First-principles data

With DFT (PBEsol), we obtain for SrAlPd2Ga (space group I-4m2) (on the lattice of SrMgPd2Ga) a DOS within ~0.2 eV of EF of 0.493 states/eV per atom, an orientationally averaged unscreened plasma frequency of 5.790 eV, an in-plane Drude plasma frequency of 6.553 eV, a mean ρ0 × λ over crystal directions of 11.34 10⁻¹⁶ Ω m² and a product of resistivity and electron mean free path in the ab plane of 8.867 10⁻¹⁶ Ω m².